Computed values

adsorbate-free Ta(110), surface Ta atom (bonded to H and 10 Ta; level with the adsorbate-free surface's top heavy atom; one of 2 alike) beside reacted SiHMe3 (split into C3H9Si (on Ta) and H (on Ta)), coverage 0.81 × 10¹⁴ cm⁻² by r²SCAN on r²SCAN+rVV10 geometries (remark: other products may be lower) -> ground-state q<sub>Bader</sub>(Ta) 0.10 e, Bader atomic charge q(Ta) in the core-hole final state, hole charge counted -0.60 e, highest minus lowest initial-state Ta 4f7/2 core-level shift (CLS) among like atoms 0.10 eV